formula	system	functional	remark	result
m-HfO2	tungsten atom occupying a hafnium lattice site	DD-RSH-CAM	-	W–O nearest-neighbour bond length for charge -3 2.03 angstrom; W off-site displacement, q = -3 0.65 angstrom; W–O nearest-neighbour bond length for charge -4 2.08 angstrom; W off-site displacement, q = -4 0.66 angstrom
hydroxylated wurtzite-phase ZnO(10-10) carrying 3.0 terminal and 3.0 bridging OH with 3.0 co-adsorbed H2O per nm²	C atom (in C5HF6O2; bonded to 3 F and C; one of 2 alike) of reacted hexafluoroacetylacetone (enol) (split into C5HF6O2 (on Zn) and H (on O)), at a coverage of 0.75/nm²	PBEsol ΔSCF on r2SCAN+rVV10 geometries	its lab check passed, but had no case like this; other products may be lower	EB(C 1s) (adsorbate-free surface E_vac = 0, calibrated to one experimental line) 296.99 eV